triclinic Ni₇(PO₄)₆ (No. 2) / r2SCAN+U+rVV10 / average volume per atom: 10.5 Å³ per atom
G-phase Ti₆Ni₇Al₁₆ / r2SCAN+DMFT at 600 K with a fixed double counting, paramagnetic / gap in the paramagnetic DMFT spectral function: 0.0 eV / DMFT mass enhancement: 1.10 / Sommerfeld constant per formula unit calculated within DMFT: 25.3 mJ/(mol K²) / maximum instantaneous local moment along a single axis (DMFT): 1.63 μ_B / largest persistent on-site moment along one axis in the paramagnetic DMFT solution: 0.10 μ_B
orthorhombic ScZnAl (No. 71) / r2SCAN / formation energy: -0.47 eV per atom
LaMg3H8 (Pm-3m), (310) surface / r2SCAN (remark: perhaps lowered by a distortion) / γ_surf: 0.44 J/m²
tetragonal Ta₅GeB₂ (No. 140) / r2SCAN / average volume per atom: 14.2 Å³ per atom
monoclinic SrNb₂O₆ (No. 15), (111̄) surface plane / r2SCAN / γ_surf: 0.70 J/m²
rhombohedral La₃YO₆ (No. 148) / HSE06 / theoretical E_g^dir: 5.38 eV / theoretical fundamental gap including spin–orbit effects: 5.37 eV
BaBAsO5 (P3121) / HSE06 / theoretical band gap: 5.82 eV
trigonal W₂C (No. 162) / r2SCAN / theoretical density: 16.85 g/cm3 / energy relative to competing phases: 127 meV/atom / E_coh per atom: 7.84 eV per atom / electronic density of states at the Fermi level N(E_F): 0.54 per eV per atom; vs lab value: W2C (hexagonal (L'3), P63/mmc): density = 17.34 g/cm³ (X-ray density); W2C (hexagonal): cohesive energy = 8.44 eV per atom (atomization energy from thermochemical data at 298 K)
Y12Co6Te (Im-3), (111) surface / r2SCAN (remark: perhaps lowered by a distortion) / γ_surf: 1.13 J/m²
tetragonal CuN₃ (No. 141) / HSE06 / theoretical band gap: 2.04 eV; vs lab value: CuN3 (I41/a): band gap = 4.17 eV
rhombohedral CaPb₂Sb₂ (No. 166), (0001) surface plane / r2SCAN / γ_surf: 0.13 J/m²
CuAu-type NiPt / r2SCAN / average volume per atom: 13.1 Å³ per atom
L10 MnGa (P4/mmm), (110) surface / r2SCAN / E_vac − E_F: 4.44 eV
trigonal Ge₃Te₂S (No. 164) / r2SCAN+rVV10 / net magnetic moment μ: 0.00 μB per atom
tetragonal AgNbF₆ (No. 132) / r2SCAN+rVV10 / theoretical density: 4.59 g/cm3 / energy relative to competing phases: -57 meV/atom / E_coh per atom: 4.78 eV per atom
Cs3Mg2H7 (I4/mmm) / r2SCAN / theoretical band gap: 3.44 eV
tetragonal Fe₅Ni₇ (No. 123) / derived from the RPA on the volume (on r2SCAN's orbitals) / density calculated in the random-phase approximation: 8.38 g/cm3
rhombohedral HfFe₃Co₈Ga₄ (No. 166) / r2SCAN / bulk elastic modulus: 193 GPa
hexagonal HfFe₃B₂ (No. 191) / r2SCAN / modulus of rigidity (G): 130 GPa / modulus of elasticity in tension: 329 GPa
orthorhombic FeCoB (No. 46), (100) surface plane / r2SCAN / γ_surf: 2.91 J/m²
SrPbTi2O6 (I4mm) / r2SCAN / net magnetic moment μ: 0.00 μB per atom
YVO4 (I41/amd), (100) surface / r2SCAN / γ_surf: 0.64 J/m²
NbBO4 (I41/amd) / r2SCAN+rVV10 / bulk elastic modulus: 286 GPa
orthorhombic Nb₂VSnH (No. 40) / r2SCAN / net magnetic moment μ: 0.00 μB per atom
tetragonal Fe₃Co₄Si (No. 123) / r2SCAN / formation energy: -0.30 eV per atom
D03 Fe₃Ga, (100) surface plane / r2SCAN / γ_surf: 2.07 J/m²
monoclinic CrTa₂S₆ (No. 12) / r2SCAN (remark: the magnetic order is undecided) / site magnetic moment (max.): 2.56 μ_B / saturation magnetic polarisation J_s: 0.16 T / Fermi-level spin polarization magnitude: 45 % / E(lowest non-FM order) − E(FM): 1 meV per magnetic atom
NiAs-type TiSb (No. 194), (101̄2) surface plane / r2SCAN / E_vac − E_F: 4.12 eV
rhombohedral HgInAsSe (No. 160), (112̄0) surface plane / r2SCAN+rVV10 / γ_surf: 0.48 J/m²
trigonal BaCoO₂ (No. 152), gap: HSE06, wavelength: 589, thickness: 500 / an independent-particle absorption spectrum (r2SCAN+U, shifted to HSE06's gap) / theoretical blueshift of the optical absorption onset from the electronic band gap: 0.73 eV / refractive index n (λ = 589 nm): 2.03 / optical anisotropy Δn (589 nm): 0.002
monoclinic Ag₂MgSiSe₃S (No. 8) / r2SCAN / bulk elastic modulus: 56 GPa